First-principles data

Formula, Case, Functional, Remark, Oxygen interstitial migration energy in the [-101] direction [eV], Oxygen interstitial migration energy in the [1-21] direction [eV]
O diffusion along the coincidence interface of Ir(111) with Ti-terminated TiN(111), "matched at 16:13 surface cells, rotated by 13.9°, TiN strained by 0.8% and 0.8%", PBEsol, the same calculation in r2SCAN missed its lab check; an idealized interface, 1.47, 1.47